Simulation summary

compound & space group & system & method & remark & result \\
\hline
Cr3WTi2C6 & C2/m & - & SevenNet-0 (machine-learned potential) & without LO-TO splitting & highest-frequency Γ mode without LO–TO splitting 706 1/cm \\
CeIrSn3 & I4mm & on the lattice of CeIrGe3 & PBEsol & - & mean NN distance 2.548 Å; average distance from the Sn site to its first coordination shell 2.538 Å \\
NiAs-type titanium monoantimonide & - & - & BEEF-vdW & - & calculated bandgap energy 0.00 eV \\
PdAu4Ag3 & I4/mmm & -1.2% biaxial strain in the (001) plane & PBEsol & - & D(E) averaged from about 0.2 eV below to about 0.2 eV above E$_F$ 0.294 states/eV per atom; strain-induced change in total energy 1.880 meV per atom; avg. in-plane stress (+ = tension) -1.510 GPa \\
Y$_5$CoLi$_4$ & P4/mmm & - & PBEsol & - & magnetization M 0.07 μ_B/atom \\
Zr$_3$Si$_3$N$_8$ & R3 & - & PBEsol & - & calculated min. direct gap 2.416 eV \\
GeP$_2$O$_6$F$_2$ & P-3 & in the TiP$_2$O$_6$F$_2$ lattice & r2SCAN+D3(BJ) & - & mean NN distance 1.552 Å; mean distance d$_{avg}$ of the 6 nearest atoms from the Ge site 1.877 Å \\
Ca$_2$FeN$_2$ & C2/m & - & MS0 & not the ground state; doubtful: it includes the strain energy of another functional's geometry & enthalpy of formation -0.72 eV per atom \\
Rh2Pt2Ni3Al7 & P4/mmm & - & LDA & - & D(E) averaged from about 0.4 eV below to about 0.4 eV above E$_F$ 0.370 states/eV per atom \\
C$_{30}$H$_{32}$N$_2$O$_2$ & P-1 & at 1 gigapascals & PET-MAD-S 1.6+D3(BJ) (machine-learned potential) & - & lowest optical phonon frequency at Γ (imaginary shown as negative) 47.80 1/cm \\
C2H6Zn & P21/c & - & AM05 & - & calculated bandgap energy 4.33 eV \\
SrCaS2O8 & R-3 & - & SevenNet-l3i5 (machine-learned potential) & - & elastic constant C$_{44}$ 29.72 GPa; Poisson's ratio (Hill) 0.304; aggregate compressional wave velocity V$_P$ 4.799 km/s; transverse wave speed c$_T$ in a polycrystalline solid 2.548 km/s; elastic-constant Debye temperature T$_D$ 356.6 K \\
Ir$_3$RhPt$_2$ & P3m1 & - & MACE-MPA-0 (machine-learned potential) & - & lowest optical phonon frequency at Γ (imaginary shown as negative) 18.52 1/cm \\
Pt$_3$Cu$_2$ & R-3m & at 5 gigapascals & r2SCAN & - & unit-cell parameter a 2.704 Å; unit-cell parameter c 32.39 Å; ρ 17.30 g/cm3; mean NN distance 2.611 Å; shortest center-to-vertex distance in the Cu coordination polyhedron 2.607 Å; maximum distance from Cu to its first-shell neighbors 2.704 Å \\
CaZn$_2$O$_3$ & Pmmn & - & PET-OMat-S (machine-learned potential) & - & incompressibility 109 GPa \\
ordered In$_{0.25}$Ga$_{0.75}$P & P-4m2 & - & LDA & doubtful & electron effective mass 0.09 mₑ \\